First-principles data

Compound & Method & Remark & Result \\
\hline
loss of one I atom from adsorbed SiI$_{3}$ to the Mo(321) surface, leaving SiI$_{2}$* and I* & harmonic transition-state theory on RPBE//rev-vdW-DF2 & a reactant or product has no intact minimum; further bonds break past the saddle & log10 of the forward rate constant in s⁻¹ (200 °C) 11.9; log10 of the forward rate constant in s⁻¹ (300 °C) 11.9; log10 of the forward rate constant in s⁻¹ (400 °C) 12.0 \\
process e⁻ + WCl$_{5}$(NH$_{2}$) → WCl$_{5}$ + NH$_{2}$⁻ (dissociative attachment, gas phase) & r2SCAN-D4//ωB97X-D3(BJ) & not checked against measurements & thermochemical threshold energy at 0 K 1.85 eV \\